## monoclinic Ba2ZnGe (space group P2_1/m, monoclinic)
r2SCAN meta-GGA results
C11: 30.3 GPa
C12: 16.0 GPa
C13: 14.7 GPa
C22: 48.0 GPa
C23: 21.5 GPa
C33: 40.2 GPa

## anorthite (CAS2) (space group P-1, triclinic)
r2SCAN meta-GGA results
C44: 72.0 GPa
C55: 40.5 GPa
C66: 44.8 GPa
C14: -0.2 GPa
C15: 8.1 GPa
C16: -6.2 GPa

## monoclinic Sc4CSeS2 (space group P2/m, monoclinic)
r2SCAN meta-GGA results
C44: 87.7 GPa
C55: 71.2 GPa
C66: 81.2 GPa
C15: -5.7 GPa
C25: 16.4 GPa
C35: 0.4 GPa

## Rb2KMoF6 (space group Fm-3m)
r²SCAN+U results
C11: 93.3 GPa
C12: 12.4 GPa
C44: 6.3 GPa

## triclinic Sn2Ge2O7 (space group P-1, triclinic)
r2SCAN meta-GGA results
C45: -5.2 GPa
C46: -4.0 GPa
C56: -0.6 GPa

## rhombohedral K2Ta4O11 (space group R-3c, rhombohedral)
r2SCAN meta-GGA results
C11: 244 GPa
C12: 218 GPa
C13: 102 GPa
C33: 367 GPa
C44: 111 GPa
C14: -5.0 GPa

## tetragonal Y2ZrN3 (space group I4/mmm, tetragonal)
r2SCAN meta-GGA results
C11: 379 GPa
C12: 112 GPa
C13: 89.8 GPa
C33: 402 GPa
C44: 139 GPa
C66: 154 GPa

## monoclinic Ba3Pt2Sn4 (space group C2/m, monoclinic)
r2SCAN meta-GGA results
C11: 57.2 GPa
C12: 45.9 GPa
C13: 33.3 GPa
C22: 82.8 GPa
C23: 38.4 GPa
C33: 71.6 GPa